Calculated properties

compound	space group	case	method	lowest optical-branch frequency at the BZ center (negative for an imaginary mode) [cm-1]
CaMg2H6	P4/mmm	on the lattice of SrMg2H6	DFT-r2SCAN	111.5
WSe3 (tungsten triselenide)	Im-3	-2% biaxial strain in the (001) plane	DFT-r2SCAN	78.00
ordered W0.25Mo0.75	Cmmm	-	EAM (force field)	100.2
SnTl2Se2O8	R-3m	-	SevenNet-l3i5 (machine-learned potential)	-34.36